maricite-type VMnAgO4 / r²SCAN+U / formation energy -1.9 eV per atom
BaGa2As2O7 (R32) / r²SCAN+rVV10 / formation energy -2.0 eV per atom
RhTl2NaF6 (Fm-3m) / DFT-PBE / formation energy -2.0 eV per atom
Ta3Sn2RbO10 (Amm2) / DFT-r2SCAN / formation energy -2.5 eV per atom
CaBa3P2Cl2 (Cm) / r²SCAN+rVV10 / formation energy -2.0 eV per atom
Au9Ir3Li4 (I4/mmm) / DFT-r2SCAN / formation energy -0.2 eV per atom
LaP (P63/mmc) / DFT-PBE / formation energy -1.5 eV per atom [experimental value: LaP (NaCl type, Fm-3m): formation enthalpy -72.2 kcal/mol, or -1.57 eV/atom]
BeVB4 (Pmma) / DFT-r2SCAN / formation energy -0.3 eV per atom
Sc3CNF2 (P21/m) / r²SCAN+rVV10 / formation energy -2.6 eV per atom
rutile-type OsO2 / DFT-r2SCAN / formation energy -1.0 eV per atom [experimental value: formation enthalpy -295 kJ/mol, or -1.019 eV/atom (tetragonal, 298 K)]
Nb7B6C3 (Cmmm) / DFT-PBE / formation energy -0.7 eV per atom
Ga3Ti5 (I4/mcm) / DFT-r2SCAN / formation energy -0.5 eV per atom
MnPaF6 (Fm-3m) / r²SCAN+U / formation energy -3.7 eV per atom
K3P7S19 (P21) / r²SCAN+rVV10 / formation energy -0.5 eV per atom
Th3RhIr2P3 (P-3m1) / DFT-r2SCAN / formation energy -1.4 eV per atom
Lu2MoO6 (C2/c) / DFT-r2SCAN / formation energy -3.2 eV per atom
PdMnAs (P4/nmm) / DFT-PBE / formation energy -0.2 eV per atom
Al6Pd3Ce (P6/mmm) / DFT-PBE / formation energy -0.6 eV per atom
MoNa2Cl4 (P4/mmm) / r²SCAN+U+rVV10 / formation energy -1.6 eV per atom
PtGaAl (Pnma) / DFT-r2SCAN / formation energy -0.7 eV per atom
K3TaTe4 (R3c) / DFT-PBE / formation energy -0.8 eV per atom
Tb2AuGe6 (Amm2) / DFT-r2SCAN / formation energy -0.4 eV per atom
Ag3KCs2P2 (R-3m) / r²SCAN+rVV10 / formation energy -0.4 eV per atom
AgAsF6 (Fm-3m) / DFT-r2SCAN / formation energy -2.1 eV per atom